Computed values

At the r2SCAN+rVV10 level, the reaction SiH4(g) → SiH3* + H* (dissociative adsorption) at neighbouring atoms of two dimers in one row (bare Si and bare Si) on 2×1-reconstructed Si(001), otherwise H-terminated (periodic surface cell, 2.36 nm²) (remark: the saddle may be that of another motion) shows a R(Si-Si) in the transition-state geometry, new bond of 3.40 Å, a transition-state interatomic distance of the H–Si bond made in the reaction of 1.88 Å, a transition-state interatomic distance of the Si–H bond broken in the reaction of 1.58 Å and a lower bound on the size of the imaginary frequency along the reaction coordinate at the TS of 45 cm-1.
At the optB88-vdW//r2SCAN+rVV10 level, the reaction Ru(EtCp)2 → C14H17Ru* + H* (by C-H scission, on the surface's metal atoms; Ru(EtCp)2 = bis(ethylcyclopentadienyl)ruthenium) at a full inhibitor layer of trimethoxy(propyl)silane (bound by Si(nPr)(OMe)3 → SiC5H13O2* + CH3O*; 1.7 per nm²), less one molecule per cell, on clean TiN(100) (simulation cell cross-section 1.78 nm²) (remark: not checked against measurements; its electronic state is in doubt; other bonds change too) shows a reaction energy from the separated reactants to the adsorbed products of 0.05 eV.
According to B3LYP-D4/C-PCM, the first transition state in the aqueous cleavage of the Si-O bond of Si(CH3)2-O in the ring Si(CH3)2O(SiH2O)2 (a cluster model of a low-k organosilicate) by HF (3 further explicit waters, etchant at 1 mol/L, associative path; at this point: Si-F forms and 2 H transfers) has a length of the Si–O bond to the leaving group of 1.840 Å, an absolute value of the imaginary frequency of 545 cm-1, a d(Si–F) of the forming bond of 1.888 Å and a ∠(incoming group···central atom–leaving group) of 173 °.
At the r2SCAN on PBEsol geometries level, C atoms randomly occupying interstitial sites in NiSi [Pnma] (3.1 for every 100 lattice sites, starting position chosen with an ML potential) (remark: the interstitials may not be on their most stable site; many defects may have changed form on relaxing) shows an approximate percentage of the projected density of states at EF on Ni atoms of 81 %, an approximate percentage of the projected density of states at EF on Si atoms of 17 % and an approximate percentage of the projected density of states at EF on C atoms of 2 %.